Calculated properties

PbZn2HgS4 (space group #121)
functional: LDA
remark: doubtful: it includes the strain energy of another functional's geometry
excess enthalpy over a mechanical mixture of I-42m PbHg3S4 and I-42m PbZn3S4: 5.579 meV/atom